{"formula": "CoTi2S4", "sg": "C2/m", "case": "(001) surface, 10.2 Å film", "xc": "SevenNet-l3i5 (machine-learned potential)", "γ_surf [J/m^2]": 1.31}
{"formula": "Mg2YAu", "sg": "Cmcm", "case": "(110) surface, 12.1 Å film", "xc": "HSE", "remark": "doubtful: it includes the strain energy of another functional's geometry", "γ_surf [J/m^2]": 1.12}
{"formula": "YNi2Ga", "sg": "R-3m", "case": "(11-20) surface, 12.3 Å film", "xc": "r2SCAN-L", "remark": "doubtful: it includes the strain energy of another functional's geometry", "γ_surf [J/m^2]": 1.53}
{"formula": "orthorhombic LiCNS", "sg": "Pnma", "case": "(010) surface, 7.3 Å thick", "xc": "PET-OMat-S (machine-learned potential)", "γ_surf [J/m^2]": 0.06}
{"formula": "monoclinic Ti5O2", "sg": "C2/c", "case": "(001) surface, 8.0 Å thick", "xc": "HSE", "remark": "doubtful: it includes the strain energy of another functional's geometry", "γ_surf [J/m^2]": 2.22}
{"formula": "rhombohedral HfZr2NbN4", "sg": "R3m", "case": "(11-20) surface, 4.8 Å thick", "xc": "TM", "remark": "doubtful: it includes the strain energy of another functional's geometry", "γ_surf [J/m^2]": 2.97}
{"formula": "La6Co2Ni", "sg": "P-31m", "case": "(11-20) surface, 10.3 Å film", "xc": "r²SCAN", "remark": "doubtful: it includes the strain energy of another functional's geometry", "γ_surf [J/m^2]": 0.83}
{"formula": "monoclinic HfNb5C4", "sg": "C2/m", "case": "(100) surface, 13.2 Å thick", "xc": "r²SCAN", "γ_surf [J/m^2]": 2.26}
{"formula": "monoclinic Ba2BiSbO6", "case": "(010) surface, 12.0 Å thick", "xc": "r²SCAN", "γ_surf [J/m^2]": 0.89}
{"formula": "MgNiIn", "sg": "Pnma", "case": "(010) surface, 10.7 Å film", "xc": "GGA-PBEsol", "γ_surf [J/m^2]": 1.09}
{"formula": "monoclinic Zr2MoN3", "sg": "C2/m", "case": "(100) surface, 11.4 Å thick", "xc": "r²SCAN", "γ_surf [J/m^2]": 2.47}
{"formula": "YPtPdIn", "sg": "F-43m", "case": "(110) surface, 9.5 Å film", "xc": "r2SCAN+SOC", "γ_surf [J/m^2]": 1.06}